DFT results

HSE06 gives As₂AuIn in P2/m an energy of formation of -0.05 eV per atom. PET-MAD-S 1.6 (machine-learned potential) predicts that MgNY₃ in Pm-3m has an energy of formation of -0.86 eV per atom. HSE06 gives Cd7S4Te2Se in Imm2 an energy of formation of -0.71 eV per atom. RPA@PBEsol predicts that AlCoCuTi in F-43m (remark: doubtful: it includes the strain energy of another functional's geometry) has an energy of formation of -0.38 eV per atom. optB86b-vdW gives Hf₂S₅SeTi in P1 (remark: doubtful: it includes the strain energy of another functional's geometry) an energy of formation of -1.58 eV per atom. r2SCAN predicts that Ba₄Ge₃HfO₁₂ in P4/mmm has an energy of formation of -2.67 eV per atom. LDA predicts that GaIn4As3Sb2 in R3m has an energy of formation of -0.16 eV per atom. r2SCAN+rVV10 gives BaNi2Sn2O7 in I4/mmm (remark: not the ground state) an energy of formation of -1.89 eV per atom. LDA gives Ge₃Se in Cmcm (remark: doubtful: it includes the strain energy of another functional's geometry) an energy of formation of 0.15 eV per atom. LDA gives InN₈Sc₇ in I4/mmm (remark: doubtful: it includes the strain energy of another functional's geometry) an energy of formation of -2.08 eV per atom. MACE-MPA-0 (machine-learned potential) gives BCuNb in P-62m an energy of formation of -0.23 eV per atom. r2SCAN gives BeBi₄CdPb₂ in I-4 an energy of formation of 0.16 eV per atom.